TaB$_{2}$ [#164], Y$_{Ta}$ defect, 1 in every 18 substituted | SCAN+rVV10 (remark: doubtful: it includes the strain energy of another functional's geometry) | substitution energy E$_{sub}$: -0.45 eV
delta-Pd$_{2}$Al$_{3}$, Ca$_{Pd}$ defect, 1 in every 18 substituted | GGA-PBEsol | substitution energy E$_{sub}$: 3.73 eV